Q: What does r2SCAN ΔSCF on r2SCAN+rVV10 geometries give for a Ga atom (bonded to 3 C, and to O of the surface) of intact adsorbed GaMe3 on bare amorphous InGaZnO4 (coverage 0.86 per nm²) (remark: its lab check passed, but had no case like this; one small patch, and a learned potential made the glass; at best metastable, as a reacted form is lower)?
A: The core-level Ga 2p3/2 binding-energy shift (relative to the substrate's own line) is -0.82 eV, the initial-state part of the Ga 2p3/2 shift (relative to the substrate's own line) is -0.61 eV and the final-state (screening) part of the Ga 2p3/2 shift (relative to the substrate's own line) is -0.21 eV.